{"formula": "O-covered GaAs(110) at a coverage of 17.7 O atoms/nm², starting from the clean surface", "case": "surface area of 1.35 nm² per cell", "xc": "r²SCAN+rVV10", "remark": "a rebuilt layer, which a real surface needn't reach", "mean Bader charge before the modification (surface As bonded to 1 O of the added atoms) [e]": -0.76, "mean Bader charge after the modification (surface As bonded to 1 O of the added atoms) [e]": 0.90}